Q: What does r2SCAN+rVV10 give for the cubic ScPt(110)/orthorhombic GeS(100) interface (remark: this method failed a lab check: work of separation)?
A: The ideal work of separation is 1.29 J/m2.

Task: estimate the r2SCAN result for Ho in contact with AlGaSb₂(110).
Answer: interface energy per unit area -2.10 J/m2

Task: estimate the r2SCAN+rVV10 result for the hexagonal MoN(101̄0)/orthorhombic SrZrO₃(010) interface (remark: this method failed a lab check: work of separation).
Answer: ideal work of separation 2.30 J/m2

Task: estimate the r2SCAN+rVV10 with HSE06 band edges result for Pm-3m MgAu(100) on R-3c IrF3(01-12), fit 2 (remark: this method failed a lab check: a barrier's change between two metals on one substrate).
Answer: barrier height ΦBn 2.07 eV and barrier height ΦBp 1.16 eV

Q: What does r2SCAN+rVV10 give for the cubic Co(110)/cubic ZnTe(110) interface?
A: The shortest interfacial contact distance is 2.48 Å and the interface dipole is 0.256 eV.

Q: What does r2SCAN give for Cd₂Ge₂As₃N (C2, #5)?
A: The incompressibility is 74 GPa.

Task: estimate the r2SCAN+rVV10 with HSE06 band edges result for a cubic YP(100) contact to cubic SiGe(110) (remark: this method failed a lab check: a barrier's change between two metals on one substrate).
Answer: barrier height ΦBn 0.736 eV and barrier height ΦBp 0.272 eV

Task: estimate the r2SCAN+rVV10 with HSE06 band edges result for the hexagonal Li₃P(101̄0)/hexagonal WSe₂(0001) interface.
Answer: valence band offset (Li₃P relative to WSe₂) 0.752 eV and conduction band offset (Li₃P relative to WSe₂) 0.621 eV

Q: What does r2SCAN+rVV10 give for the (100) surface of Zn2PN3 (Cmc21)?
A: The surface energy σ is 1.63 J/m2.

Task: estimate the r2SCAN+rVV10 with HSE06 band edges result for the TiO₂(100) (P4₂/mnm)/monoclinic MgWO₄(010) interface.
Answer: valence band offset (TiO₂ relative to MgWO₄) 0.240 eV and conduction band offset (TiO₂ relative to MgWO₄) -1.20 eV

Q: What does r2SCAN+rVV10 give for the hexagonal AlN(112̄0)/tetragonal ZrO₂(100) interface?
A: The ideal work of separation is 1.85 J/m2, the shortest interfacial contact distance is 1.79 Å and the interface dipole is 1.39 eV.

Q: What does r2SCAN+rVV10 give for the cubic Ba₂MgWO₆(100)/orthorhombic LaYO₃(100) interface?
A: The ideal work of separation is 1.51 J/m2, the shortest interfacial contact distance is 1.92 Å and the interface dipole is 0.515 eV.

Task: estimate the r2SCAN+rVV10 result for Pnnm NiSb2(101) on Fd-3m Ge(100) (remark: this method failed a lab check: work of separation).
Answer: ideal work of separation 1.34 J/m2

Task: estimate the LDA result for SnCd₃Ag₄ (Pmma, #51) (compare: mixture).
Answer: DFT-LDA atomic volume 18.02 Å³ per atom and LDA-calculated formation enthalpy ΔHf at 0 K -0.039 eV per atom

Q: What does HSE06 + SOC give for the Ge–In₀.₁₈₇₅Al₀.₀₆₂₅Ga₀.₇₅As heterointerface, coherently strained to (110)-oriented Ge?
A: The valence band offset (Ge relative to In₀.₁₈₇₅Al₀.₀₆₂₅Ga₀.₇₅As) is 0.513 eV, the computed Eg(Ge) is 0.716 eV and the computed Eg(In₀.₁₈₇₅Al₀.₀₆₂₅Ga₀.₇₅As) is 1.14 eV.

Task: estimate the r2SCAN+rVV10 with HSE06 band edges result for a tetragonal Zr₉S₂(110) contact to orthorhombic Ca₃GeO(100) (remark: this method failed a lab check: a barrier's change between two metals on one substrate).
Answer: barrier height ΦBn 0.590 eV and barrier height ΦBp 0.0201 eV